Calculated properties

formula	symmetry	system	method	remark	result
Ta2Sn3SSe9	P1	-	HSE06+D3(BJ)	-	calculated largest energy gap near the Fermi level 0.396 eV; calculated HOMO-LUMO gap 0.396 eV
MgCdS2	Pmc21	(010) surface, 21.1 Å film	PET-OMAD-S (machine-learned potential)	-	surface energy per unit area 0.41 J/m²
Au5Cu7	C2/m	-	DFT (PBEsol)	-	DOS near EF (about ±0.4 eV) 0.290 states/eV per atom
(11-20) CoRhF6 surface	R-3	9.9 Å film	r2SCAN+rVV10	-	maximum local spin moment 2.996 μB
IrBi3O7	Cmcm	substitutional S impurity at the O site (S_O) (site 2 of 4), 1 in 28	SevenNet-l3i5 (machine-learned potential)	-	substitution energy 2.50 eV
LiCdInSe3	Cm	(010) surface, 8.4 Å film	DFT (PBEsol)	-	CBM depth below vacuum 4.15 eV
TiNb2	I4/mmm	neutral Ti vacancy (V_Ti), 27-atom cell	MS0	-	DOS near EF (about ±0.4 eV) 1.431 states/eV per atom
La2Ir2Al3	C2/m	-	DFT (r2SCAN)	-	heat of formation -0.87 eV atom⁻¹
(110) FeNiZn2 surface	P4/mmm	5.5 Å film	HSE12s	doubtful	work function φ 4.16 eV
AuPd4Sn	Pm	-	hybrid DFT (HSE06)	-	V/N 16.2 Å³ per atom
ordered TlAl0.5Ga0.5Se2	I-42m	-	DFT (PBEsol)	doubtful: the gap is so narrow that the bands may be inverted	electron effective mass m* 0.29 m_e
(001) BiInSe3 surface	Pnma	13.5 Å film	hybrid DFT (HSE06)	-	calculated minimum direct band gap 2.117 eV
Bi4Sb2S2Te7	P1	isolated sheet, 2 layers	r2SCAN+D3(BJ)	doubtful	CBM depth below vacuum 4.85 eV
YAg8Al4	C2/m	Cu substituting for Ag (12-fold site), 1 in 16	GAM	doubtful: it includes the strain energy of another functional's geometry	substitution energy -0.20 eV
Ag3Al	-	(11-20)-oriented slab, about 9 Å thick	DFT (LDA)	-	DOS near EF (about ±0.2 eV) 0.321 states/eV per atom
AuCu2NiSn2	C2/m	(100) surface, 6.5 Å film	DFT (r2SCAN)	-	mean NN distance 2.581 Å; film thickness t from the outermost nuclear positions 4.176 Å; shortest interatomic contact 2.477 Å
(11-20) CsGeSbBr6 surface	P312	3.6 Å film	DFT (PBEsol)	-	mean NN distance 2.704 Å; film thickness t from the outermost nuclear positions 3.844 Å; shortest interatomic contact 2.456 Å
K2YBiS4	P2/m	neutral K vacancy (V_K) (site 1 of 2), 32-atom cell	hybrid DFT (HSE06)	-	calculated largest energy gap near the Fermi level 2.727 eV; calculated HOMO-LUMO gap 0.000 eV
HP3-silicon disulfide	-	substitutional Nb impurity at the Si site (Nb_Si), 1 in 8	optB88-vdW	-	net spin magnetic moment per cell 1 μB; maximum local spin moment 0.719 μB
Ta3Ge2	P4/mbm	-	DFT (PBEsol)	-	calculated band gap Eg 0.00 eV
Ti5Ru3	-	(110)-oriented slab, about 9 Å thick, with Ni for the outermost Ru	DFT (r2SCAN)	-	work function φ 4.03 eV
SrRuNiO6	P312	substitutional Mn impurity at the Ru site (Mn_Ru), 25% Mn	DFT (PBEsol)	-	cell length a 4.971 Å; cell parameter along the c axis 5.298 Å; mean dopant–neighbour distance over the 6 closest atoms 1.830 Å; atomic volume change ΔΩ/Ω0 -1.523 %
Ta8Co	I4/mmm	-	hybrid DFT (HSE06)	-	DOS near EF (about ±0.4 eV) 0.754 states/eV per atom
ScSCl	Pmmn	sheet, 2 layers	TASK	-	IP 7.25 eV
BaUSi2O8	Cmcm	neutral O vacancy (V_O) (site 3 of 5), 24-atom cell	DFT (PBEsol)	doubtful: differences from other cells or methods may come from unequal k-meshes, smearings or other settings	maximum local spin moment 1.129 μB
(110) Nb5CrMn4 surface	P4/mmm	8.6 Å film	HSEsol	-	net spin moment 0.71 μB per atom
CsK2Br3	P-3m1	neutral Cs vacancy, 24-atom cell	hybrid DFT (HSE06)	-	calculated largest energy gap near the Fermi level 5.025 eV; calculated HOMO-LUMO gap 0.000 eV; net spin magnetic moment per cell 1 μB; maximum local spin moment 0.142 μB
(001) Sr2In2Al surface	C2/m	10.5 Å film	DFT (PBEsol)	-	DOS near EF (about ±0.2 eV) 0.578 states/eV per atom
HfTiSe2Te2	P3m1	I substituting for Te (site 2 of 4), 1 in 12	HSE06+D3(BJ)	doubtful: it includes the strain energy of another functional's geometry	substitution energy -0.33 eV
nickel germanate (Ni2GeO4)	Fd-3m	substitutional Se impurity at the Ge site (Se_Ge), 1 in 8	hybrid DFT (HSE06)	-	substitution energy 5.60 eV
(010) RuIrCo3 surface	Imm2	5.3 Å film	vdW-DF-cx	-	work function φ 4.86 eV
WVO4	Pbcn	(010) surface, 11.0 Å film	DFT (PBEsol)	not the ground state	net spin moment 0.22 μB per atom